Calculated properties

- B2PSb (space group R3m): LAK cell volume per atom 15.2 Å³/atom
- body-centered cubic rubidium, +0.8% biaxial strain parallel to (111): DFT (PBEsol) DOS within ~0.2 eV of EF 0.891 states/eV per atom, mean Fermi velocity ⟨vF⟩ 7.329 10⁵ m/s, direction-averaged Drude plasma frequency 3.787 eV, basal-plane Drude plasma energy ħω_p 3.790 eV, unscreened plasma frequency along c 3.781 eV, product of resistivity and electron mean free path, averaged over directions 25.06 10⁻¹⁶ Ω m² [measured: unstrained Rb (Im-3m): plasma energy 3.65 eV (from optical plasma edge, core polarisation neglected)]
- Ni3Pb (space group Pm-3m): WC calculated band gap 0.00 eV
- cobalt monogermanide (CoGe) (space group Pm-3m): DFT (r2SCAN) cell volume per atom 12.2 Å³/atom